Calculated properties

When an O atom (bonded to 1 In, 1 Ga and 1 Zn; 3.51 Å from the defect) at interstitial H (charge +1; as a hydroxyl; nearest metals Zn at 2.4 Å, In at 2.6 Å, In at 2.9 Å, In at 3.1 Å and Ga at 3.2 Å) in low-density a-InGaZnO₄ (ρ = 5.24 g/cm³) is calculated with r2SCAN meta-GGA (remark: not checked against measurements; a learned potential made the glass; without the cell's charged background, about 0.2 eV higher per unit of positive charge; with the core hole its sign may differ), the initial-state oxygen 1s core-electron binding energy minus its mean value in the film without defects is 0.12 eV and the O 1s binding energy shift in the initial-state approximation, relative to the same atom without the defect is 0.06 eV.